Nb₅Ni in Cmmm, external pressure of 15 GPa by r²SCAN (remark: without LO-TO splitting) → ω_max(Γ) 281 cm-1
KAgHfF₆ in P312 by HSE → calculated bandgap 5.40 eV
Ta₃Mo₅ in Cmmm by EAM (force field) → atomic volume 16.4 Å³ per atom
SrGeAs2O8 in C2/m, on the lattice of BaGeAs2O8 by r²SCAN+D3(BJ) → average ε∞ 3.064, static refractive index n(0) averaged over directions 1.750